Task: estimate the optB88-vdW//rev-vdW-DF2 result for Ti(N(CH3)2)(NH2)* + H* → Ti(NH2)* + HN(CH3)2* on the N/Ti-terminated TiN(100) surface (remark: the same calculation in rev-vdW-DF2 missed its lab check; the saddle is only one stage's, and another may be higher; DFT didn't follow the whole path).
Answer: activation barrier with respect to the separately adsorbed reactants 1.79 eV